Simulation summary

PBEsol on r²SCAN geometries gives substitutional ruthenium on the aluminum site (Ru_Al) in AuAl2 (purple gold) in Fm-3m (remark: not checked against measurements) a solution energy of Ru relative to bulk Ru and bulk Al of 2.25 eV.
BEEF-vdW on rev-vdW-DF2 geometries gives an ordered monolayer of the thiol C10H5F17S (R-SH → RS* + ½ H2, R = 1H,1H,2H,2H-perfluorodecyl) on bare Pt(111) substrate (2.5 molecules/nm², 1 per cell) (remark: this kind of calculation missed its lab check; such changes were mostly too negative) a ΔWF upon coating of -0.62 eV.
DFT-r2SCAN predicts that Pb on B's site in zinc-blende BP in F-43m has a no. of unpaired electrons for defect charge +1 of 0.0, a no. of unpaired electrons for defect charge 0 of 1 and a m_loc(Pb), q = 0, PAW-sphere projection of 0.03 μB.
rev-vdW-DF2 gives the band of the Al-O stretch of OH bonded to Al (mixed with the skeletal bend at Ga bonded to five O; the lower in wavenumber of 2 such; one mode per cell) at the reacting site after the step O-AlMe(OiPr)* + H2O → O-Al(OH)(OiPr)* + CH4 (earlier: AlMe2(OiPr) monomer binds at O-H and loses Me as CH4) on amorphous InGaZnO4 surface with 6.9 OH groups per nm² (supercell cross-section 1.2 nm²) (remark: not checked against measurements; one small patch, and a learned potential made the glass; the product may have lower forms) an IIR per cell (E ⊥ surface) of 3.5 km/mol.
DFT-r2SCAN gives an O atom (bonded to 4 Zn; 3.41 Å from the defect) (the lower in shift of 2 such) at interstitial H (charge +1; as a hydroxyl; nearest metals Zn at 2.2 Å, Zn at 2.4 Å, Zn at 2.6 Å, Zn at 2.7 Å and In at 2.8 Å) in amorphous InZnO_x (In/Zn = 1/5) (remark: not checked against measurements; a learned potential made the glass; without the cell's charged background, about 0.2 eV higher per unit of positive charge; with the core hole its sign may differ) an initial-state contribution to the O 1s binding energy shift from the average over O atoms in the defect-free film of -0.41 eV and an O 1s binding energy shift in the initial-state approximation, relative to the same atom without the defect of -0.04 eV.
HSE06 on r²SCAN geometries predicts that Se-doped In2O3 (Ia-3, 4.17% of O sites substituted, 1.9×10²¹ cm⁻³) (periodic neutral impurities, r2SCAN lattice of the undoped host, spin-orbit coupling neglected) (remark: this method missed its lab check; other states lie between the host-like edges) has a calculated change in Eg with doping (host-like valence edge to host-like conduction edge) of 0.218 eV.
DFT-r2SCAN gives Al on Zn's site next to Na on Zn's site in zinc-blende ZnS in F-43m (charge 0, Cs symmetry, local vibrational mode: the 4th highest of 5 found about its light atoms, mostly of atoms other than the defect's Al) (remark: the defect has a further local mode, which wasn't calculated; may lie within the host's longitudinal optical band) a mode kinetic energy fraction on the 3rd-largest contributor of 3 nearby S atoms of 0.06 and a fraction of the mode's kinetic energy on a nearby Na atom of 0.03.
harmonic transition-state theory on r²SCAN+rVV10//rev-vdW-DF2 gives the reaction Mo((CH3)3CN)2(N(CH3)2)2* → Mo((CH3)3CN)(N(CH3)2)2* + (CH3)3CN* on Mo(321) precovered with 5.4 CH3 per nm² (1.67 nm² cell) (remark: the same calculation in rev-vdW-DF2 missed its lab check on clean surfaces' barriers; the barrier may be far too high, as the path may not begin at the reactant's lowest pose; the layer rearranges into a higher form than its reference, and a lower one may exist; the search may have missed a lower arrangement of the layer; no saddle was found on the path; may be too fast, as any rise to the separated fragments isn't counted) a log10 γ (reaction probability per gas-phase collision with the surface, no blocking by the layer, 300 °C) of 0.0.
CCSD(T)//ωB97X-D3(BJ) predicts that the vapor-phase conversion of SiH(CH3)2(N(CH3)2) to SiH2(CH3)(N(CH3)2) through ligand exchange with SiH4 (coproduct SiH3CH3) (remark: not checked against measurements) has an activation enthalpy at 298 K relative to the separated reactants on the singlet surface of 263.6 kJ/mol.
LAK on r²SCAN geometries gives a Zn atom (bonded to 5 O; 2.87 Å from the defect) at an O vacancy with one H 4.1 Å away (charge +1; as H on metal; the missing O was bonded to 4 In; the metals nearest to the vacant site are In at 2.2 Å, In at 2.3 Å, In at 2.5 Å, In at 2.7 Å and Zn at 2.9 Å) in amorphous In-Zn oxide (In:Zn = 5:1) (remark: such values missed their lab check; a learned potential made the glass; the sign means little, as η is near 1) a zinc-67 quadrupolar coupling C_Q of 25.4 MHz.
PBE0-D3(BJ)/SMD//B3LYP-D4 predicts that the rupture of the Nb–N linkage of NbO(OH)2-NHNbO(OH)2, a molecular model of the oxidised niobium nitride surface, by the F⁻ anion in aqueous medium (3 additional explicit H₂O, etchant at 1 mol L⁻¹, path starting with binding of the new group at the metal center) (remark: this method missed its lab check; includes the metal's uptake of water; the metal may hold too few waters; forms with a further bridge, which can be much lower, were left out) has a Gibbs energy change ΔG for forming the prereaction complex from the separated reactants at 25 °C of -58.3 kJ/mol and a G_rel(TS2) at 25 °C (Nb–N bond rupture, isolated reactants = 0) of -48.7 kJ/mol.
DFT-HSE06 predicts that a defect pair of substitutional hafnium on the germanium site and the hydrogen interstitial (Hf_Ge–H_i) in hexagonal germanium oxide (charge 0, spin 1/2, about C1 symmetry, nucleus: O with 1 Ge at 1.72 Å and 1 Hf at 1.93 Å, 3.38 Å from the atom with the most spin) (remark: this charge is never the stable one) has a ¹⁷O principal hyperfine coupling constant (smallest in magnitude) of -18.9 MHz, an intermediate-magnitude principal value of the ¹⁷O hyperfine tensor of -19.3 MHz, a ¹⁷O A-tensor eigenvalue of largest magnitude of -22.9 MHz and a core correction A1c to the ¹⁷O Fermi-contact hyperfine coupling of 0.45 MHz.
DFT-HSE06 gives the silver interstitial (Ag_i) in rhombohedral yttrium oxyfluoride (using elemental reference phases for the atomic chemical potentials) (remark: a lower state may be missing; not checked against measurements) a formation energy for EF in the middle of the band gap of 4.18 eV, a lowest-formation-energy charge state at midgap of 1 e, an energy of formation for net charge +1 with the electron chemical potential at the VBM of 0.86 eV and an energy of formation for net charge -1 with the electron chemical potential at the VBM of 11.85 eV.
LAK on r²SCAN geometries gives an H atom (of a hydroxyl; nearest O at 1.031 and 1.47 Å; its O has Ga at 1.98 Å (which has 4 O), In at 2.24 Å (5 O), In at 2.31 Å (6 O)) at interstitial H (charge +1; as a hydroxyl; nearest metals In at 2.6 Å, In at 2.7 Å, Ga at 2.7 Å, In at 2.8 Å and In at 3.0 Å) in amorphous indium gallium zinc oxide with an atomic ratio of In:Ga:Zn = 2:1:2 (remark: such values missed their lab check, which had only other elements; a learned potential made the glass) a ²H quadrupole coupling constant C_Q of 0.127 MHz and an electric field gradient asymmetry parameter of 0.13.
HSE06-D3(BJ) on r²SCAN+rVV10 geometries predicts that an antiparallel bilayer of GaSe-type AlS on GaS in AbbA CbbC stacking (stacking notation starts at the bottom, capitals mark anions, common in-plane lattice imposed on the layers) (remark: not checked against measurements; sensitive to the layer spacing, which this method didn't relax) has a ΔE relative to AbbA BaaB stacking of 1.27 meV per unit cell.
PBEsol on HSE06 geometries predicts that a defect pair of substitutional iron on the gallium site and substitutional germanium on the gallium site (Fe_Ga–Ge_Ga) in hexagonal gallium(III) nitride (charge 0, spin 2, about C1 symmetry, nucleus: Ga with 4 N at 1.90 to 2.00 Å, 3.17 Å from the atom with the most spin) (remark: the sign means little, as η is near 1) has an e²qQ/h for ⁶⁹Ga of 16.7 MHz.
HSE06 on r²SCAN geometries gives an In atom (bonded to 6 O; 3.57 Å from the defect) at interstitial H (charge +1; as a hydroxyl; nearest metals Ga at 2.3 Å, Ga at 2.4 Å, Ga at 2.7 Å, Ga at 2.8 Å and In at 2.9 Å) in amorphous InGaO_x (In/Ga = 1/1) (remark: such values missed their lab check, which had only other elements; a learned potential made the glass) a C_Q(¹¹⁵In) of 145 MHz.
r²SCAN+rVV10//rev-vdW-DF2 gives the reaction Al(CH3CH(CH2)CH3)Cl* → AlCl* + CH3CH(CH2)CH3* on Al-terminated Ni2Al3(10-11) (remark: the same calculation in rev-vdW-DF2 missed its lab check; the barrier may be too low, as DFT didn't follow the whole path) an activation energy from the adsorbed reactant of 0.43 eV.
rev-vdW-DF2 gives HCl on Al/Cu-terminated θ-CuAl2(101) (remark: this method missed its lab check on binding energies) a ΔG of adsorption at 200 °C and a pressure of 10 Pa, harmonic adsorbate model of 0.69 eV, a ΔG of adsorption at 300 °C and a pressure of 10 Pa, harmonic adsorbate model of 0.89 eV and a ΔG of adsorption at 400 °C and a pressure of 10 Pa, harmonic adsorbate model of 1.08 eV.
r²SCAN with semicore states gives an O atom (bonded to 1 Ga and 3 Zn at 1.85 to 2.17 Å) in amorphous indium gallium zinc oxide with an atomic ratio of In:Ga:Zn = 3:2:1 (melt-quench model no. 6, without defects) (remark: such values missed their lab check; a learned potential made the glass) a NQCC C_Q for ¹⁷O of 3.70 MHz.
binary-encounter-Bethe (BEB) theory on G0W0 levels//ωB97X-D3(BJ) predicts that gaseous InEt2 (name: diethylindium) (remark: not checked against measurements) has a total electron ionization cross section at 50 eV of 17.0 Å², a total electron ionization cross section at 70 eV of 17.7 Å², a total electron ionization cross section at 100 eV of 17.0 Å², a total electron ionization cross section at 200 eV of 13.5 Å², a total electron ionization cross section at 500 eV of 7.95 Å² and a total electron ionization cross section at 1000 eV of 4.85 Å².
RPBE//rev-vdW-DF2 predicts that the reaction CH4* → CH3* + H* on Si-terminated CoSi2(111) precovered with 5.4 CH3 per nm² (1.12 nm² cell) (remark: not checked against measurements; the surface itself rearranges; the layer rearranges into a lower form than its reference) has an energy of reaction with all species adsorbed separately of -0.33 eV.
rev-vdW-DF2//r²SCAN+rVV10 gives the ligand transfer F* + HI → I* + HF, which hands I to a top Al atom (originally bonded to 5 F) on five-coordinate site of α-AlF3(01-12) (1.92 nm^2 surface supercell) (remark: r2SCAN+rVV10 missed its lab check on barriers; a lower path may exist; no saddle was found) an energy barrier from the adsorbed state of 1.24 eV.
binary-encounter-Bethe (BEB) theory on G0W0 levels//ωB97X-D3(BJ) predicts that gaseous Pt(CO)3 (name: tricarbonylplatinum) (remark: not checked against measurements) has a total electron ionization cross section at 70 eV of 15.3 Å², a total electron ionization cross section at 100 eV of 15.4 Å², a total electron ionization cross section at 200 eV of 13.0 Å², a total electron ionization cross section at 500 eV of 7.98 Å² and a total electron ionization cross section at 1000 eV of 4.94 Å².